Crystal	Space group	Case	Theory	Result	experimental value
GeSn2N4	Pm	-	PBE	lattice constant a 8.575 angstrom; b-axis lattice constant 3.342 angstrom; unit cell dimension c 8.615 angstrom	-
NaLiAl₂O₄ (010)	C2/m	5.7 Å slab	PBE	electron affinity (EA) 2.03 eV	-
zirconium(III) nitride (10-10)	P6₃/mmc	8.2 Å slab	rVV10	E_vac − EF 3.85 eV	ZrN (Fm-3m): work function 3.9 eV
Pt₃ZnS₅O	Amm2	-	SevenNet-0 (machine-learned potential)	cell volume per atom 18.1 Å^3/atom	-